Q: What does r²SCAN give for SrMg3Ag2 [C2/m]?
A: The 4d-projected local density of states at the Fermi level per eV per strontium atom is 0.70 and the 4d-projected local density of states at the Fermi level per eV per silver atom is 0.027.